1. tetragonal Fe2CoPd in I4/mmm, No. 139: DFT-PBE mean density of states in a window of roughly ±0.2 eV centred on E_F 0.946 states/eV per atom, mean Fermi velocity ⟨v_F⟩ 3.214 10⁵ m/s, spin polarisation near the Fermi level -68.08 %, highest spin moment of any atom 2.812 Bohr magnetons
2. MnNiAl2 in P4/mmm: DFT-PBE mean density of states in a window of roughly ±0.2 eV centred on E_F 0.450 states/eV per atom, mean Fermi velocity ⟨v_F⟩ 4.447 10⁵ m/s, spin polarisation near the Fermi level -22.34 %, highest spin moment of any atom 2.198 Bohr magnetons
3. monoclinic PtPdNi2Ge4 in Pm, No. 6, +2.4% biaxial strain in the (001) plane, other dimensions held: DFT-PBEsol mean density of states in a window of roughly ±0.2 eV centred on E_F 0.282 states/eV per atom, strain energy 16.75 meV atom⁻¹, average in-plane stress (tensile positive) 7.417 GPa
4. cubic NiCoAl in F-43m, No. 216, -2.25% biaxial strain in the (001) plane: PW91 mean density of states in a window of roughly ±0.2 eV centred on E_F 1.550 states/eV per atom, mean Fermi velocity ⟨v_F⟩ 1.677 10⁵ m/s, spin polarisation near the Fermi level -65.39 %, highest spin moment of any atom 0.729 Bohr magnetons